DFT results

When Si on Hf's site next to Ti on Hf's site in monoclinic HfO2 [P21/c] is calculated with HSE06, the binding energy (energy cost of separating the pair) for Si_Hf⁺ + Ti_Hf⁰ → (Si_Hf-Ti_Hf)⁺ is 0.41 eV, the binding energy (energy cost of separating the pair) for Si_Hf⁰ + Ti_Hf⁰ → (Si_Hf-Ti_Hf)⁰ is 0.30 eV, the binding energy (energy cost of separating the pair) for Si_Hf⁰ + Ti_Hf⁻ → (Si_Hf-Ti_Hf)⁻ is 0.36 eV and the binding energy (energy cost of separating the pair) for Si_Hf⁻ + Ti_Hf⁻ → (Si_Hf-Ti_Hf)²⁻ is 0.18 eV.